Relaxed structures from a DFT study of interstitial Cu at the Cd core of the Frank partial of interstitial type in CdTe (F-43m)

They can include metastable forms and reference structures, such as a clean host or a free molecule. Learned potentials proposed many of the starting structures, and made any amorphous part.

The defect in the dipole's cell (Cd312CuTe312, charge +1), relaxed in r2SCAN:
625
Lattice="24.1519 -24.6526 0.0031 23.9229 24.6526 -0.1369 0 0 18.5481" pbc="T T T"
Cd 36.132 -7.979 -0.068
Cd 38.871 -4.733 -0.077
Cd 30.872 -3.411 -0.063
Te 38.746 -1.915 -0.092
Te 30.968 -0.519 -0.053
Te 25.313 3.312 -0.06
Te 33.54 3.34 -0.091
Cd 28.031 4.236 -0.073
Cd 35.813 5.08 -0.071
Te 19.866 7.138 -0.066
Te 28.039 7.091 -0.091
Cd 22.59 8.011 -0.081
Cd 38.507 9.288 -0.123
Te 22.676 10.863 -0.095
Te 14.634 11.641 -0.055
Cd 17.41 12.194 -0.081
Te 27.926 -15.618 -0.028
Cd 30.616 -14.767 -0.027
Te 14.691 -12.531 0.012
Te 30.627 -11.949 -0.034
Te 22.639 -11.827 -0.03
Cd 33.395 -11.354 -0.038
Cd 17.259 -11.258 -0.009
Cd 25.309 -10.846 -0.037
Te 9.504 -9.478 -0.001
Te 33.353 -8.498 -0.049
Te 17.364 -8.414 -0.009
Cd 12.054 -8.163 0.02
Te 25.352 -8.005 -0.04
Cd 19.941 -7.165 -0.025
Cd 28.056 -7.099 -0.048
Te 12.225 -5.338 0.048
Cd 6.769 -5.114 0.012
Te 19.973 -4.304 -0.025
Te 28.132 -4.246 -0.05
Cd 22.649 -3.307 -0.034
Te 6.71 -2.294 -0.001
Te 22.631 -0.449 -0.04
Cd 17.06 0.309 -0.035
Cd 25.352 0.459 -0.032
Te 17.02 3.324 0.016
Cd 19.747 4.254 -0.041
Te 11.856 8.554 0.021
Cd 14.695 8.77 -0.035
Cd 11.823 5.796 0.295
Cu 36.816 -0.285 0.64
Cd 37.706 1.852 1.934
Te 8.079 1.547 2.007
Te 43.086 -2.354 2.136
Cd 40.462 -1.407 2.079
Cd 13.669 -1.035 2.092
Cd 45.474 2.387 2.137
Cd 34.553 8.697 2.15
Te 40.236 -5.797 2.176
Cd 42.997 -5.165 2.185
Te 16.01 -4.682 2.236
Cd 8.059 -1.251 2.227
Te 34.905 -1.031 2.22
Te 40.5 1.396 2.203
Cd 5.38 2.389 2.181
Te 29.446 3.302 2.246
Te 12.862 4.107 2.235
Cd 32.122 4.301 2.229
Te 37.396 4.61 2.227
Cd 40.009 5.766 2.184
Te 23.961 7.079 2.242
Te 32.104 7.194 2.204
Cd 26.663 8.018 2.231
Te 26.728 10.867 2.213
Te 18.641 11.082 2.239
Te 34.687 11.538 2.177
Cd 21.371 11.864 2.225
Cd 29.393 11.892 2.202
Te 21.407 14.703 2.204
Te 29.457 14.744 2.191
Cd 24.101 15.597 2.197
Cd 16.078 16.031 2.21
Cd 32.043 15.957 2.194
Te 24.099 18.431 2.175
Cd 26.754 19.41 2.179
Cd 24.106 23.221 2.154
Te 24.187 -23.261 2.272
Te 21.378 -19.451 2.296
Cd 24.007 -18.429 2.292
Te 16.026 -16.073 2.322
Te 31.923 -15.752 2.281
Te 23.956 -15.604 2.291
Cd 18.621 -14.895 2.307
Cd 26.615 -14.64 2.285
Te 34.685 -12.352 2.306
Te 18.664 -12.066 2.305
Te 26.627 -11.811 2.286
Cd 13.289 -11.747 2.329
Cd 21.278 -10.922 2.292
Cd 29.328 -10.944 2.283
Te 37.423 -9.049 2.261
Te 21.325 -8.076 2.289
Te 29.353 -8.108 2.277
Cd 15.948 -7.539 2.277
Cd 32.102 -7.392 2.269
Cd 23.996 -7.075 2.282
Te 8.225 -5.867 2.309
Te 32.13 -4.52 2.264
Te 24.053 -4.224 2.275
Cd 34.932 -4 2.262
Cd 18.566 -3.398 2.293
Cd 26.76 -3.307 2.271
Te 2.822 -2.406 2.316
Te 18.513 -0.512 2.291
Te 26.808 -0.452 2.265
Cd 29.546 0.439 2.259
Cd 21.215 0.472 2.273
Te 21.169 3.334 2.277
Cd 23.905 4.227 2.261
Cd 15.65 4.587 2.259
Te 5.051 5.201 2.271
Cd 7.697 6.093 2.277
Te 15.841 7.506 2.27
Cd 18.593 8.221 2.253
Cd 13.34 12.735 2.262
Te 13.429 -8.912 2.358
Cd 10.803 -4.607 2.365
Cd 10.537 9.475 2.371
Te 10.874 -1.769 2.458
Cd 37.021 -0.195 4.009
Te 39.068 -2.085 4.445
Cd 11.779 5.467 4.443
Cd 25.508 -22.247 4.537
Cd 38.908 -4.888 4.501
Cd 44.373 -1.43 4.46
Te 4.004 1.434 4.477
Te 44.324 1.379 4.495
Cd 8.965 2.354 4.539
Te 33.582 3.368 4.536
Te 41.405 5.051 4.51
Te 28.051 7.09 4.545
Te 35.946 7.995 4.496
Cd 30.722 8.115 4.53
Cd 38.501 9.301 4.491
Te 22.679 10.865 4.543
Te 30.766 10.984 4.521
Cd 25.372 11.797 4.532
Cd 33.303 12.317 4.512
Te 25.426 14.641 4.515
Te 17.363 15.001 4.533
Cd 28.09 15.637 4.509
Cd 20.112 15.693 4.524
Te 20.125 18.516 4.505
Te 28.105 18.477 4.488
Cd 22.811 19.403 4.499
Te 22.848 22.234 4.475
Te 25.296 -19.422 4.601
Cd 20.09 -18.523 4.629
Cd 27.935 -18.449 4.593
Te 20.012 -15.714 4.626
Te 27.919 -15.628 4.596
Cd 30.605 -14.77 4.582
Cd 22.643 -14.653 4.615
Te 14.701 -12.521 4.636
Te 30.624 -11.95 4.6
Te 22.639 -11.822 4.615
Cd 33.385 -11.322 4.624
Cd 17.259 -11.227 4.612
Cd 25.309 -10.845 4.608
Te 33.354 -8.477 4.598
Te 17.348 -8.382 4.595
Te 25.352 -8.004 4.605
Cd 36.138 -7.982 4.596
Cd 19.941 -7.174 4.605
Cd 28.055 -7.101 4.602
Cd 6.796 -5.08 4.606
Te 36.088 -5.097 4.624
Te 19.986 -4.313 4.591
Te 28.128 -4.248 4.596
Cd 14.693 -3.936 4.628
Cd 30.872 -3.438 4.592
Cd 22.658 -3.303 4.587
Te 6.827 -2.25 4.57
Cd 4.142 -1.386 4.603
Te 30.947 -0.539 4.587
Te 22.653 -0.447 4.578
Cd 17.107 0.406 4.617
Cd 33.638 0.444 4.599
Cd 25.377 0.459 4.576
Cd 41.683 2.253 4.614
Te 25.324 3.313 4.577
Te 16.973 3.363 4.578
Cd 28.041 4.235 4.568
Cd 19.728 4.254 4.586
Te 8.971 5.16 4.601
Cd 35.865 5.174 4.562
Te 19.863 7.138 4.574
Cd 22.589 8.011 4.562
Te 11.838 8.313 4.623
Cd 14.645 8.734 4.573
Te 14.597 11.601 4.58
Cd 17.375 12.164 4.554
Te 9.509 -9.494 4.652
Cd 12.031 -8.121 4.679
Te 14.585 -1.077 4.68
Te 12.14 -5.287 4.753
Te 11.707 1.754 4.939
Cd 11.546 -1.105 5.085
Cd 37.779 2.043 5.343
Te 40.226 -5.812 6.838
Cd 42.979 -5.164 6.825
Te 43.103 -2.352 6.79
Cd 40.493 -1.388 6.776
Te 7.665 1.391 6.803
Te 40.207 1.39 6.828
Cd 45.613 2.386 6.783
Te 37.394 4.429 6.807
Cd 39.914 5.774 6.779
Te 32.108 7.181 6.847
Cd 34.554 8.691 6.85
Te 34.69 11.528 6.84
Cd 29.393 11.89 6.841
Te 21.407 14.696 6.842
Te 29.448 14.742 6.832
Cd 24.1 15.597 6.832
Cd 32.03 15.96 6.829
Te 24.118 18.431 6.814
Cd 26.777 19.412 6.806
Cd 24.148 23.229 6.771
Te 24.315 -23.25 6.898
Te 21.407 -19.458 6.939
Te 29.196 -19.41 6.926
Cd 24.027 -18.426 6.923
Te 16.001 -16.067 6.947
Te 31.902 -15.719 6.912
Te 23.976 -15.601 6.928
Cd 18.601 -14.895 6.935
Cd 26.637 -14.639 6.922
Te 34.689 -12.405 6.917
Te 18.645 -12.062 6.933
Te 26.643 -11.807 6.923
Cd 21.262 -10.926 6.931
Cd 29.343 -10.93 6.92
Te 37.426 -9.072 6.908
Te 21.31 -8.078 6.927
Te 29.386 -8.089 6.916
Cd 15.978 -7.602 6.943
Cd 32.135 -7.338 6.919
Cd 23.98 -7.077 6.918
Te 16.098 -4.752 6.927
Te 32.193 -4.461 6.913
Te 24.03 -4.226 6.913
Cd 34.971 -3.763 6.934
Cd 18.614 -3.383 6.91
Cd 26.737 -3.313 6.908
Te 2.865 -2.402 6.91
Te 35.088 -0.787 6.894
Te 18.559 -0.504 6.91
Te 26.78 -0.458 6.901
Cd 29.512 0.429 6.899
Cd 21.25 0.477 6.896
Cd 5.055 2.431 6.885
Te 21.163 3.339 6.903
Te 29.457 3.295 6.88
Cd 23.9 4.227 6.891
Cd 32.146 4.284 6.868
Cd 7.706 6.141 6.908
Te 23.967 7.079 6.878
Te 15.812 7.492 6.908
Cd 26.67 8.018 6.863
Cd 18.584 8.215 6.891
Cd 10.535 9.402 6.913
Te 26.728 10.867 6.851
Te 18.631 11.073 6.874
Cd 21.366 11.856 6.86
Cd 13.336 12.717 6.906
Cd 16.082 16.02 6.859
Cd 13.298 -11.773 6.959
Te 13.444 -8.94 6.974
Te 8.162 -5.862 6.956
Cd 8.067 -1.421 6.96
Cd 15.909 4.539 6.968
Cd 10.692 -4.533 7.086
Te 12.98 4.719 7.098
Te 10.743 -1.763 7.601
Te 12.012 2.137 7.644
Te 14.542 -0.916 8.818
Cd 9.212 2.518 8.805
Cd 37.078 0.101 8.887
Te 39.017 -2.044 9.076
Cd 44.414 -1.42 9.098
Te 44.291 1.39 9.061
Cd 41.654 2.323 9.071
Te 41.378 5.103 9.098
Te 35.995 7.841 9.119
Cd 38.492 9.274 9.135
Cd 28.074 15.628 9.149
Te 20.135 18.527 9.138
Te 28.07 18.465 9.142
Cd 22.82 19.418 9.128
Te 22.888 22.248 9.099
Cd 20.084 -18.518 9.249
Cd 27.921 -18.441 9.248
Te 27.923 -15.623 9.247
Cd 30.614 -14.771 9.248
Cd 22.641 -14.659 9.243
Te 30.627 -11.953 9.239
Te 22.636 -11.828 9.245
Cd 33.396 -11.358 9.235
Cd 25.306 -10.852 9.239
Te 33.356 -8.503 9.227
Te 25.342 -8.012 9.234
Cd 36.133 -7.966 9.22
Cd 19.94 -7.165 9.247
Cd 28.044 -7.113 9.229
Te 36.084 -5.083 9.229
Cd 38.91 -4.845 9.163
Te 19.973 -4.304 9.247
Te 28.109 -4.261 9.224
Cd 14.67 -3.76 9.157
Cd 30.847 -3.44 9.225
Cd 22.648 -3.307 9.236
Te 30.902 -0.55 9.221
Te 22.637 -0.449 9.226
Cd 17.061 0.307 9.238
Cd 33.629 0.347 9.2
Cd 25.36 0.456 9.221
Te 3.928 1.418 9.244
Te 25.318 3.31 9.208
Te 33.55 3.3 9.191
Cd 28.038 4.229 9.195
Cd 19.747 4.254 9.233
Cd 35.881 4.969 9.176
Te 9.052 5.258 9.217
Te 19.864 7.139 9.21
Te 28.048 7.085 9.181
Cd 22.588 8.012 9.194
Cd 30.719 8.106 9.166
Cd 14.693 8.769 9.241
Te 22.672 10.865 9.183
Te 30.766 10.977 9.158
Te 14.633 11.64 9.223
Cd 25.365 11.793 9.168
Cd 17.411 12.185 9.199
Cd 33.296 12.324 9.16
Te 25.412 14.636 9.157
Te 17.383 15.017 9.18
Cd 20.131 15.707 9.163
Cd 25.449 -22.238 9.276
Te 25.282 -19.414 9.254
Te 20.006 -15.709 9.251
Te 14.69 -12.54 9.284
Cd 17.255 -11.261 9.262
Te 9.509 -9.493 9.282
Te 17.363 -8.415 9.264
Cd 12.057 -8.17 9.3
Te 12.227 -5.343 9.324
Cd 6.762 -5.111 9.289
Te 6.699 -2.291 9.278
Cd 4.035 -1.402 9.274
Te 17.021 3.323 9.289
Te 11.854 8.553 9.295
Cd 11.822 5.795 9.569
Cd 37.718 1.915 10.754
Cd 40.525 -1.375 11.349
Te 8.079 1.548 11.283
Te 43.131 -2.352 11.42
Cd 13.669 -1.039 11.364
Te 40.469 1.423 11.442
Cd 45.445 2.369 11.432
Cd 40.008 5.788 11.447
Cd 34.587 8.638 11.435
Te 37.422 -9.042 11.544
Cd 32.087 -7.413 11.543
Te 40.241 -5.806 11.474
Cd 42.997 -5.161 11.464
Te 16.011 -4.689 11.51
Te 32.094 -4.549 11.546
Te 24.037 -4.232 11.549
Cd 26.743 -3.319 11.547
Cd 8.058 -1.251 11.5
Te 26.772 -0.464 11.538
Cd 29.501 0.431 11.538
Cd 21.22 0.468 11.542
Cd 5.379 2.388 11.458
Te 21.17 3.331 11.548
Te 29.441 3.294 11.517
Te 12.863 4.109 11.509
Cd 23.907 4.222 11.531
Cd 32.13 4.276 11.507
Cd 15.651 4.586 11.533
Te 5.051 5.201 11.546
Te 23.962 7.075 11.513
Te 32.113 7.173 11.48
Te 15.841 7.506 11.544
Cd 26.664 8.013 11.499
Cd 18.592 8.223 11.53
Te 26.727 10.863 11.484
Te 18.639 11.084 11.523
Te 34.704 11.488 11.46
Cd 21.369 11.868 11.504
Cd 29.39 11.891 11.472
Cd 13.337 12.741 11.538
Te 21.402 14.707 11.491
Te 29.455 14.743 11.463
Cd 24.095 15.603 11.476
Cd 16.081 16.024 11.499
Cd 32.04 15.959 11.464
Te 24.091 18.437 11.462
Cd 26.747 19.413 11.459
Cd 24.086 23.219 11.463
Te 24.166 -23.261 11.561
Te 21.363 -19.463 11.58
Cd 23.993 -18.438 11.571
Te 16.019 -16.057 11.59
Te 31.923 -15.751 11.557
Te 23.949 -15.613 11.568
Cd 18.621 -14.893 11.575
Cd 26.609 -14.65 11.56
Te 34.684 -12.351 11.582
Te 18.659 -12.065 11.579
Cd 13.293 -11.766 11.606
Te 26.62 -11.821 11.561
Cd 29.321 -10.96 11.557
Cd 21.273 -10.925 11.565
Te 13.433 -8.928 11.634
Te 21.317 -8.079 11.563
Te 29.339 -8.125 11.552
Cd 15.948 -7.546 11.552
Cd 23.988 -7.082 11.558
Te 8.224 -5.865 11.581
Cd 10.803 -4.608 11.638
Cd 34.879 -3.948 11.576
Cd 18.566 -3.401 11.567
Te 2.807 -2.403 11.605
Te 34.707 -1.02 11.603
Te 18.515 -0.515 11.563
Te 37.409 4.595 11.553
Cd 7.697 6.093 11.551
Cd 10.537 9.476 11.646
Te 10.873 -1.769 11.731
Cd 37.007 -0.217 13.03
Te 39.057 -2.037 13.681
Cd 11.782 5.471 13.717
Cd 25.504 -22.245 13.816
Cd 38.885 -4.842 13.768
Te 6.825 -2.247 13.844
Cd 44.307 -1.437 13.803
Te 3.999 1.436 13.754
Te 44.267 1.379 13.795
Cd 41.645 2.314 13.818
Cd 8.972 2.357 13.811
Te 33.528 3.28 13.822
Cd 28.036 4.227 13.839
Cd 35.741 5.091 13.85
Te 41.372 5.093 13.806
Te 19.865 7.136 13.848
Te 28.048 7.084 13.815
Te 35.963 7.909 13.799
Cd 22.59 8.008 13.834
Cd 30.717 8.112 13.791
Cd 14.648 8.736 13.846
Cd 38.509 9.272 13.778
Te 22.68 10.862 13.817
Te 30.764 10.98 13.788
Cd 25.372 11.796 13.803
Cd 17.375 12.179 13.837
Cd 33.301 12.313 13.767
Te 25.426 14.64 13.788
Te 17.357 15.018 13.833
Cd 28.088 15.638 13.78
Cd 20.106 15.71 13.808
Te 20.109 18.535 13.801
Te 28.105 18.478 13.762
Cd 22.798 19.415 13.784
Te 22.799 22.247 13.778
Te 25.298 -19.42 13.875
Cd 20.085 -18.522 13.91
Cd 27.937 -18.446 13.867
Te 20.001 -15.715 13.901
Te 27.921 -15.626 13.872
Cd 30.607 -14.767 13.858
Cd 22.635 -14.658 13.89
Te 14.698 -12.546 13.918
Te 30.628 -11.948 13.876
Te 22.631 -11.828 13.889
Cd 33.388 -11.315 13.901
Cd 17.253 -11.239 13.89
Cd 25.303 -10.855 13.883
Te 9.509 -9.498 13.917
Te 33.355 -8.47 13.875
Te 17.344 -8.393 13.872
Cd 12.032 -8.126 13.949
Te 25.341 -8.015 13.88
Cd 36.134 -7.947 13.87
Cd 19.936 -7.181 13.882
Cd 28.044 -7.117 13.878
Cd 6.794 -5.077 13.877
Te 36.07 -5.06 13.913
Te 19.98 -4.319 13.867
Te 28.1 -4.267 13.873
Cd 14.695 -3.939 13.901
Cd 30.837 -3.443 13.87
Cd 22.652 -3.31 13.865
Cd 4.141 -1.383 13.883
Te 30.826 -0.553 13.896
Te 22.642 -0.453 13.854
Cd 17.11 0.404 13.889
Cd 25.364 0.455 13.857
Te 25.319 3.308 13.85
Te 16.974 3.362 13.851
Cd 19.729 4.251 13.858
Te 8.974 5.162 13.874
Te 11.841 8.317 13.897
Te 14.6 11.604 13.852
Te 12.142 -5.292 14.024
Te 14.588 -1.081 13.951
Cd 33.555 0.25 13.988
Cd 37.693 2.183 14.073
Te 11.715 1.758 14.211
Cd 11.552 -1.101 14.356
Te 40.179 -5.745 16.138
Cd 42.941 -5.13 16.106
Te 42.941 -2.311 16.103
Cd 40.286 -1.367 16.147
Te 7.671 1.392 16.074
Te 40.134 1.427 16.084
Cd 45.597 2.388 16.062
Cd 32.126 4.289 16.122
Te 37.346 4.29 16.128
Cd 39.874 5.712 16.111
Te 32.092 7.186 16.118
Cd 26.668 8.015 16.132
Cd 34.527 8.703 16.097
Te 26.728 10.864 16.121
Te 18.635 11.074 16.148
Te 34.683 11.534 16.101
Cd 21.369 11.859 16.133
Cd 29.391 11.89 16.107
Te 21.41 14.699 16.115
Te 29.449 14.742 16.101
Cd 24.103 15.597 16.105
Cd 32.029 15.964 16.09
Cd 16.069 16.08 16.145
Te 24.12 18.432 16.087
Cd 26.778 19.412 16.08
Cd 24.14 23.232 16.053
Te 24.301 -23.246 16.171
Te 21.409 -19.455 16.213
Te 29.202 -19.406 16.198
Cd 24.031 -18.421 16.196
Te 15.983 -16.118 16.239
Te 31.906 -15.715 16.187
Te 23.976 -15.597 16.202
Cd 18.581 -14.919 16.213
Cd 26.638 -14.634 16.196
Te 34.692 -12.4 16.193
Te 18.637 -12.081 16.21
Cd 13.296 -11.775 16.233
Te 26.648 -11.802 16.197
Cd 21.253 -10.937 16.207
Cd 29.349 -10.918 16.194
Te 37.425 -9.067 16.169
Te 13.443 -8.942 16.246
Te 21.305 -8.088 16.203
Te 29.4 -8.076 16.19
Cd 15.976 -7.604 16.219
Cd 32.151 -7.306 16.193
Cd 23.974 -7.083 16.195
Te 8.165 -5.859 16.223
Te 16.096 -4.754 16.203
Te 32.215 -4.427 16.177
Te 24.024 -4.233 16.191
Cd 34.98 -3.621 16.198
Cd 18.613 -3.385 16.187
Cd 26.73 -3.319 16.19
Te 2.857 -2.4 16.185
Cd 8.074 -1.42 16.23
Te 35.226 -0.677 16.169
Te 18.556 -0.506 16.186
Te 26.749 -0.463 16.195
Cd 29.471 0.429 16.222
Cd 21.247 0.475 16.174
Cd 5.064 2.437 16.153
Te 21.162 3.337 16.178
Te 29.439 3.297 16.162
Cd 23.899 4.224 16.166
Cd 15.911 4.54 16.241
Cd 7.712 6.145 16.181
Te 23.966 7.076 16.15
Te 15.815 7.493 16.18
Cd 18.586 8.216 16.164
Cd 10.539 9.408 16.188
Cd 13.34 12.723 16.175
Cd 10.694 -4.53 16.355
Te 12.982 4.721 16.373
Te 10.75 -1.761 16.871
Te 12.016 2.139 16.918
Cd 37.58 1.604 17.602
Te 14.541 -0.912 18.094
Cd 9.215 2.518 18.078
Te 44.288 1.382 18.341
Cd 41.639 2.27 18.341
Te 36.061 -5.098 18.445
Cd 14.669 -3.756 18.43
Cd 44.375 -1.433 18.361
Cd 33.708 0.394 18.352
Te 41.385 5.062 18.388
Te 35.974 7.91 18.385
Cd 30.706 8.115 18.437
Te 30.76 10.985 18.428
Cd 25.37 11.79 18.441
Cd 33.283 12.342 18.415
Te 25.418 14.632 18.426
Te 17.382 15.028 18.442
Cd 28.08 15.625 18.421
Cd 20.13 15.717 18.431
Te 20.128 18.538 18.397
Te 28.077 18.462 18.412
Cd 22.817 19.416 18.397
Te 22.855 22.247 18.366
Cd 25.46 -22.232 18.536
Te 25.29 -19.409 18.523
Cd 20.081 -18.52 18.519
Cd 27.928 -18.436 18.519
Te 20.002 -15.712 18.525
Cd 22.638 -14.659 18.517
Cd 4.049 -1.401 18.537
Te 3.936 1.42 18.51
Te 9.054 5.258 18.491
